Computed values

Q: What does PBEsol give for ZnPb4SeTe4 [R3m, No. 160]?
A: The formation energy per atom is -0.33 eV atom⁻¹.

Task: estimate the MACE-MPA-0 (machine-learned potential) result for Al2PtHf6 [P-62m, No. 189].
Answer: formation energy per atom -0.46 eV atom⁻¹